First-principles data

## WVPd4 (#123)
PET-OMat-S (machine-learned potential) results
elastic tensor component C44: 94.21 GPa
polycrystalline Poisson's ratio ν (Hill average): 0.315
polycrystalline longitudinal sound velocity: 4.811 km s⁻¹
aggregate shear-wave velocity VS: 2.499 km s⁻¹
Debye temperature from elastic constants: 337.8 K

## MoW3Rh8 (P-1)
hybrid DFT (HSE06) results
remark: doubtful: it includes the strain energy of another functional's geometry
E − E(Cm ordering): 0.071 meV per atom